Calculated properties

Pb3S4Se2Sn3 [P3m1], uniaxial [0001] strain of -1% / N12 / calculated smallest direct gap 0.229 eV
stannite CdCu2S4Sn [I-42m], uniaxial [001] strain of +2.4% / r²SCAN / calculated smallest direct gap 0.267 eV; vs experiment: unstrained CdCu2S4Sn (stannite, I-42m): band gap 1.29 eV (direct)
Mg5O6Zn [R32] / HSE / calculated smallest direct gap 4.449 eV
AsCsKLi4P [Pmm2] / LDA / calculated smallest direct gap 0.791 eV